Within HSE06, Ag on Ga's site in wurtzite GaN [P63mc] (in its lowest form at each charge) (remark: not checked against measurements) is found to have a shift of the defect formation energy on -1.5% hydrostatic volume change, q = -2, Fermi level pinned at the valence band maximum of 182 meV, a shift of the defect formation energy on +1.5% hydrostatic volume change, q = -2, Fermi level pinned at the valence band maximum of -181 meV, a formation enthalpy change of the defect in charge state -2 with -2% equibiaxial strain in the (001) plane, Fermi energy at the valence-band edge of 206 meV, a formation enthalpy change of the defect in charge state -2 with +2% equibiaxial strain in the (001) plane, Fermi energy at the valence-band edge of -551 meV, a change in defect formation energy at -1% strain under uniaxial stress along [100] for charge state -2, most favorable orientation, Fermi level at the VBM of -37 meV and a change in defect formation energy at +1% strain under uniaxial stress along [100] for charge state -2, most favorable orientation, Fermi level at the VBM of -118 meV.
Within PBEsol, N(C) in rock-salt tantalum monocarbide (remark: not checked against measurements) is found to have a change in defect formation energy at -1.5% volumetric strain under hydrostatic deformation of -21 meV, a change in defect formation energy at +1.5% volumetric strain under hydrostatic deformation of 18 meV, an E_f(ε) − E_f(0) for biaxial strain ε = -2% in the (001) plane of -57 meV, an E_f(ε) − E_f(0) for biaxial strain ε = +2% in the (001) plane of 29 meV, a strain-induced shift in formation energy, uniaxial stress along [100], ε = -1% of -9 meV and a strain-induced shift in formation energy, uniaxial stress along [100], ε = +1% of 8 meV.
Within HSE06, Tc(Si) in β-silicon nitride (ground-state configuration in each charge state) (remark: the supercell may bias an open shell's anisotropy; not checked against measurements) is found to have a ΔEf (q = 0) at a hydrostatic volume change ΔV/V0 = -1.5% of 179 meV, a ΔEf (q = 0) at a hydrostatic volume change ΔV/V0 = +1.5% of -180 meV, a change in defect formation energy at -2% biaxial strain in the (001) plane for charge state 0 of 220 meV, a change in defect formation energy at +2% biaxial strain in the (001) plane for charge state 0 of -312 meV, a formation energy at -1% strain under [100] uniaxial stress relative to the unstrained crystal, charge state 0, energetically most favourable orientation of -13 meV and a formation energy at +1% strain under [100] uniaxial stress relative to the unstrained crystal, charge state 0, energetically most favourable orientation of -89 meV.
P(Ga) in β-gallium(III) oxide (ground-state configuration in each charge state) was studied in HSE06 (remark: not checked against measurements), where its shift of the defect formation energy on -1.5% hydrostatic volume change, q = +2, Fermi level pinned at the valence band maximum equals -33 meV, its shift of the defect formation energy on +1.5% hydrostatic volume change, q = +2, Fermi level pinned at the valence band maximum equals 24 meV, its formation enthalpy change of the defect in charge state +2 with -2% equibiaxial strain in the (001) plane, Fermi energy at the valence-band edge equals -55 meV, its formation enthalpy change of the defect in charge state +2 with +2% equibiaxial strain in the (001) plane, Fermi energy at the valence-band edge equals 200 meV, its formation energy relative to the unstrained crystal at -1% strain under [100] uniaxial stress, charge +2, Fermi energy at the valence band edge equals 20 meV and its formation energy relative to the unstrained crystal at +1% strain under [100] uniaxial stress, charge +2, Fermi energy at the valence band edge equals -26 meV.
Within HSE06, the (V(Si) + N(C)) complex in 4H-silicon carbide (ground-state configuration in each charge state) (remark: not checked against measurements) is found to have a ΔEf (q = 0) at a hydrostatic volume change ΔV/V0 = -1.5% of 9 meV, a ΔEf (q = 0) at a hydrostatic volume change ΔV/V0 = +1.5% of -22 meV, a change in defect formation energy at -2% biaxial strain in the (001) plane for charge state 0 of -208 meV, a change in defect formation energy at +2% biaxial strain in the (001) plane for charge state 0 of 26 meV, a formation energy at -1% strain under [100] uniaxial stress relative to the unstrained crystal, charge state 0, energetically most favourable orientation of -42 meV and a formation energy at +1% strain under [100] uniaxial stress relative to the unstrained crystal, charge state 0, energetically most favourable orientation of -2 meV.
A vacancy of Al next to a vacancy of As in zinc-blende AlAs [F-43m] (in its lowest form at each charge) was studied in HSE06 (remark: not checked against measurements), where its shift of the defect formation energy on -1.5% hydrostatic volume change, q = -2, Fermi level pinned at the valence band maximum equals -214 meV, its shift of the defect formation energy on +1.5% hydrostatic volume change, q = -2, Fermi level pinned at the valence band maximum equals 176 meV, its strain-induced change in formation energy of the defect in charge state -2 with the Fermi level at the valence band maximum, most favourable orientation, (001) biaxial strain of +2% equals -66 meV and its change in defect formation energy at +1% strain under uniaxial stress along [110] for charge state -2, most favorable orientation, Fermi level at the VBM equals -22 meV.
Within HSE06, Sr on Hf's site in HfO2 [Pca21] (in its lowest form at each charge) (remark: not checked against measurements) is found to have a shift of the defect formation energy on -1.5% hydrostatic volume change, q = -2, Fermi level pinned at the valence band maximum of 316 meV, a shift of the defect formation energy on +1.5% hydrostatic volume change, q = -2, Fermi level pinned at the valence band maximum of -298 meV, a formation enthalpy change of the defect in charge state -2 with -2% equibiaxial strain in the (001) plane, Fermi energy at the valence-band edge of 488 meV, a formation enthalpy change of the defect in charge state -2 with +2% equibiaxial strain in the (001) plane, Fermi energy at the valence-band edge of -498 meV, a formation energy relative to the unstrained crystal at -1% strain under [100] uniaxial stress, charge -2, Fermi energy at the valence band edge of 37 meV and a formation energy relative to the unstrained crystal at +1% strain under [100] uniaxial stress, charge -2, Fermi energy at the valence band edge of -34 meV.
A vacancy of La next to a vacancy of O in rhombohedral LaAlO3 [R-3c] (in its lowest form at each charge) was studied in HSE06 (remark: rough, as the host's stress is far from linear; the supercell may bias an open shell's anisotropy; not checked against measurements), where its ΔEf (q = 0) at a hydrostatic volume change ΔV/V0 = -1.5% equals -19 meV and its change in defect formation energy at +2% biaxial strain in the (001) plane for charge state 0 equals -3 meV.